Calculated properties

At the DFT-PBEsol level, Al1 Cd1 Ti6 Zn4 in C2/m shows an energy of mixing ΔE_mix (reference states: Ti3Zn2Cd and Ti3Zn2Al, both in space group Cmmm) of -0.235 meV/atom, a Poisson's ratio (Hill) of 0.332, a longitudinal sound velocity vl (polycrystalline) of 5.367 km/s, a vt (polycrystal) of 2.693 km/s and a Debye temperature ΘD from the average sound velocity of 360.8 K.